SnSr<sub>2</sub>Sb<sub>2</sub> in Immm, at the lattice parameters of Sr<sub>2</sub>SnBi<sub>2</sub> / HSE06 / density of states within about 0.2 eV of the Fermi level: 0.298 states/eV per atom